formula & space group & case & theory & result \\
\hline
CuAu-ordered Ga2AsSb & - & uniaxial strain ε = +0.5% along [001] & DFT-PBE & strain-induced change in total energy 0.128 meV atom⁻¹; uniaxial stress (tension positive) 0.319 GPa \\
BaSrRuO4 & No. 107 & -4.5% equibiaxial strain in (001), other strain components zero & LAK & density of states N(E) averaged over approximately E_F ± 0.2 eV 0.387 states/eV per atom \\
Ge2Si & No. 74 & - & Tersoff (force field) & cell volume per atom 21.7 Å³ per atom \\
zirconium orthosilicate & No. 119 & - & GW (G0W0@PBE) & computed direct gap E_g,dir 5.451 eV \\